Calculated properties

AuScO<sub>2</sub> in R-3m, no. 166, in the AgScO<sub>2</sub> lattice; evGW@r²SCAN; computed smallest direct gap 3.646 eV
K<sub>3</sub>AlF<sub>6</sub> in Fm-3m, no. 225, -2% (001) biaxial strain; HSEsol; computed smallest direct gap 8.621 eV
Na<sub>2</sub>ZnGeTe<sub>4</sub> in I-4, no. 82, in the Na<sub>2</sub>ZnSnTe<sub>4</sub> lattice; HSE; computed smallest direct gap 1.983 eV; hole mass (harmonic mean over directions) 0.446 m_e
In<sub>2</sub>AlPAs<sub>2</sub> in Pm, no. 6; WC; computed smallest direct gap 0.427 eV
PbCdTe<sub>2</sub> in P-4m2, no. 115; HSE; computed smallest direct gap 1.610 eV
YAl<sub>3</sub>O<sub>6</sub> in R-3, no. 148; HSE; computed smallest direct gap 6.922 eV; hole mass (harmonic mean over directions) 1.304 m_e
Bi2Ge2O7 in C2/m; r²SCAN; computed smallest direct gap 2.401 eV
Hg2SnSiP4 in I-4; PBE0; computed smallest direct gap 1.821 eV
CsRbPb<sub>2</sub>Br<sub>6</sub> in P4/mmm, no. 123; HSE; computed smallest direct gap 2.302 eV
Na3Ag3As2 in R-3m, +3.6% uniaxial strain along [1-100], other dimensions held; r²SCAN; computed smallest direct gap 0.793 eV
KAg<sub>2</sub>AuS<sub>2</sub> in C2/c, no. 15; r²SCAN; computed smallest direct gap 1.862 eV
C<sub>6</sub>Cl<sub>2</sub>N<sub>2</sub>S<sub>4</sub> in P2<sub>1</sub>/c, no. 14, under biaxial strain of +2.4% in the (001) plane, other dimensions fixed; DD-PBE0; computed smallest direct gap 2.244 eV
AsF<sub>3</sub> in P6<sub>3</sub>/mmc, no. 194; rSCAN; computed smallest direct gap 3.924 eV
CaGe<sub>2</sub>S<sub>3</sub> in I4/mmm, no. 139; WC; computed smallest direct gap 0.550 eV
chloranil (C<sub>6</sub>Cl<sub>4</sub>O<sub>2</sub>), external pressure of 3 GPa; DD-PBE0; computed smallest direct gap 3.140 eV
ScOI in C2/m; HSE06+D3; computed smallest direct gap 3.354 eV
C<sub>2</sub>HgN<sub>2</sub>S<sub>2</sub> in Cmce, no. 64; GW (G0W0@HSE06); computed smallest direct gap 3.722 eV
Hg<sub>2</sub>Ga<sub>2</sub>S<sub>3</sub>Se in R3m, no. 160; HSE06+D3(BJ); computed smallest direct gap 0.553 eV; hole mass (harmonic mean over directions) 0.593 m_e
CS<sub>2</sub> in P4<sub>2</sub>/mnm, no. 136; M08-SO; computed smallest direct gap 6.195 eV
14H-SiC; HSE; computed smallest direct gap 3.934 eV [measured: SiC (3C, F-43m): smallest direct gap = 6.0 eV (298 K)]
CuCd<sub>2</sub>GaTe<sub>4</sub> in Pmn2<sub>1</sub>, no. 31; GW (G0W0@r²SCAN); computed smallest direct gap 1.259 eV; median energy of the optical transitions 4.722 eV
NaScSe2 in P3m1; HSE; computed smallest direct gap 3.185 eV; hole mass (harmonic mean over directions) 0.423 m_e
BaSrAg2O8 in P1, on the lattice of BaSrCu2O8; GW (G0W0@r²SCAN); computed smallest direct gap 2.111 eV
SiH<sub>3</sub>F in P2<sub>1</sub>/c, no. 14, [001], [010] shear strain component = +1.5%; DD-r²SCANH; computed smallest direct gap 10.53 eV